Computed values

N2H4* → 2 NH2* step on Mo(110) bearing an adlayer of 4.5 N(CH3)2/nm², 1.12 nm² cell by optB88-vdW//rev-vdW-DF2 (remark: the same calculation in rev-vdW-DF2 missed its lab check on clean surfaces' barriers; the layer rearranges into a higher form than its reference, and a lower one may exist; the barrier may be too high, as the path starts above the reactants' lowest state) => activation barrier from the adsorbed reactant 0.86 eV, reverse activation barrier from the separately adsorbed products 3.75 eV